Simulation summary

monoclinic Na₂Sb₄O₇ [C2/c]; r²SCANh; static ε_r: 14.3
Bi3SbO7 [P-1]; DD-RSH-CAM with spin-orbit coupling; calculated difference between the lowest direct and fundamental band gaps (E_dir − E_g) in DD-RSH-CAM: 0.07 eV
TaGe [P213]; linear response in r²SCAN; λ_e-ph: 0.33
orthorhombic LaScO₃ [Pnma]; Boltzmann equation in r²SCAN; relative coherence contribution to the lattice thermal conductivity at 300 K (BTE, r2SCAN): 8.54 %; lattice thermal conductivity anisotropy ratio κ_max/κ_min at 300 K (BTE, r2SCAN): 1.17; smallest principal value of the lattice thermal conductivity tensor at 300 K calculated with the r²SCAN functional: 4.71 W/mK; average relative linewidth ⟨Γ/ω⟩ at 300 K from the r2SCAN phonon Boltzmann equation: 2.64 %; isotropic average of the lattice thermal conductivity tensor at 300 K (Boltzmann transport, r2SCAN meta-GGA): 5.13 W/mK
cubic RbPd₄Sb₁₂ [Im3̄]; r2SCAN meta-GGA; ρ_calc: 7.42 g/cm3; decomposition energy (negative if stable): 12 meV per atom; cohesion energy: 3.10 eV atom⁻¹; total density of states (TDOS) at E_F: 0.55 per eV per atom
vacancy-ordered double perovskite Cs2TcCl6 [Fm-3m]; r2SCAN meta-GGA; 1/α at 30.4 nm (TDDFT): 72.4 nm; 1/α at 58.4 nm (TDDFT): 8.5 nm; TD-DFT reflectivity R at λ = 30.4 nm: 0.32 %; TD-DFT reflectivity R at λ = 58.4 nm: 14.3 %; ratio of the absorption depth at 30.4 nm to that at 58.4 nm: 8.5
tetragonal V₆MnGa [P4/mmm]; r2SCAN meta-GGA; ρ_calc: 6.78 g/cm3; decomposition energy (negative if stable): 90 meV per atom; cohesion energy: 4.37 eV atom⁻¹; total density of states (TDOS) at E_F: 0.95 per eV per atom
Ti2V2C3 [C2/c]; r2SCAN meta-GGA; E_f: -0.80 eV atom⁻¹
orthorhombic ordered CdSe₀.₇₅S₀.₂₅ [Pmn2₁]; r2SCAN meta-GGA; magnetic moment: 0.00 Bohr magnetons per atom
monoclinic Dy₂NiTcO₆ [P2₁/c]; r²SCAN+U; E_f: -2.83 eV atom⁻¹
tetragonal LaFe₉Si₄ [I4/mcm]; r²SCAN+DMFT at 600 K with a fixed double counting, paramagnetic, with an assumed rate for phonons; DMFT-calculated specific electrical resistance at 600 K: 124 μΩ-cm
orthorhombic ordered Mg₂.₅Zn₀.₅N₂ [Pmmn]; the Bethe-Salpeter equation for an X-ray absorption spectrum (on r²SCAN's bands) (remark: at one of N's 2 sites); BSE-calculated cross-section σ at the first peak of the nitrogen K-edge NEXAFS spectrum: 2.68 Mb